G0W0@r²SCAN, before the exciton predicts that Dy4O5S (space group P2/m, No. 10) (remark: 4f levels left out) has a computed G0W0 band gap without excitonic effects of 4.02 eV.
G0W0@r²SCAN, before the exciton predicts that MgZn4S5 (space group Pmn21) has a computed G0W0 band gap without excitonic effects of 3.80 eV.